Computed values

Task: estimate the HSE06 ΔSCF on r²SCAN+rVV10 geometries result for a C atom (bonded to 3 H and Si; one of 3 alike) of intact adsorbed SiMe3F on hydroxylated monoclinic HfO2(-111), with 2.3 terminal OH and 2.3 bridging OH per nm² (coverage 0.76 per nm²) (remark: its lab check passed, but had no case like this; at best metastable, as a reacted form is lower).
Answer: BE(C 1s) relative to E_vac of the surface prior to adsorption (single-line experimental calibration) 290.08 eV